1. Al3As2P (Imm2): DFT (r2SCAN) computed band-gap energy 1.8 eV
2. HfZrS4 (P2/m), 2D sheet, 2-layer stack: PBE0+D3(BJ) E_vac − E_CBM 4.8 eV
3. Li4Au2SiSn (R3m), V_Au^× center (11-fold site), 32 atoms per supercell: SCAN density of states within about 0.4 eV of the Fermi energy 0.254 states/eV per atom
4. ZrO2 (P42/nmc), (100) surface, 3.6 Å film: vdW-DF surface energy σ 1.0 J/m2 [measured: ZrO2 (tetragonal, P42/nmc): mean surface energy 0.9 J/m² (powder, nanostructure, surface enthalpy, nanocrystalline, area from XRD crystallite size, oxide melt solution calorimetry)]
5. Ga3AlP3As(11-20) (R3m), thickness t = 7.8 Å: SCAN E_vac − E_CBM 4.2 eV
6. Ta2CAl (R-3m): MS2 (remark: doubtful: it includes the strain energy of another functional's geometry) heat of formation -0.4 eV/atom
7. In2AlSb3(11-20) (P3m1), thickness t = 4.5 Å: DFT (LDA) E_vac − E_CBM 3.9 eV
8. Ga2AlN2As (P3m1), O_N center (next to 4 Ga), 1 out of 8: DFT (PBEsol) ΔE_sub -1.3 eV
9. Hf2ZrTiN4Br4 (Fmm2), 2D sheet, 1-layer slab: r²SCAN+D3(BJ) (remark: doubtful) VBM depth below vacuum 6.7 eV
10. Ge4STe3 (Cm), Te_Ge^× center (site 2 of 3), 32 atoms per supercell: DFT (r2SCAN) average nearest-neighbor outward relaxation at the defect site 0.141 Å, maximum host-atom displacement Δr_max 0.301 Å
11. B1 scandium monosulphide(110), thickness t = 3.6 Å: DFT (PBEsol) mean nearest-neighbor separation 2.439 Å, film thickness measured between the outermost atomic centers 2.218 Å, shortest interatomic distance 2.439 Å
12. MgNiO2(11-20) (R-3m), thickness t = 7.4 Å: DFT (PBEsol) surface energy σ 2.0 J/m2
13. HfO2 (hafnium(IV) oxide) (P42/nmc), N_O center, biaxial ε∥ = +1% on (001), 6.25% N: DFT (PBE) net μ_spin per cell 0.999 μB, maximum local spin moment 0.433 μB
14. PbCdSSe (R3m): vdW-DF-cx (remark: doubtful: it includes the strain energy of another functional's geometry) heat of formation -0.6 eV/atom
15. SiO2 (silicon(IV) oxide) (P1): PBE+D3(BJ) computed widest gap in the density of states around EF 6.471 eV, computed energy gap between occupied and unoccupied states 6.471 eV [measured: SiO2 (quartz, P3121): band gap 9.0 eV (approximate)]
16. SnSiGe2O8 (C2): MACE-MPA-0 (machine-learned potential) atomic volume 17 Å³ per atom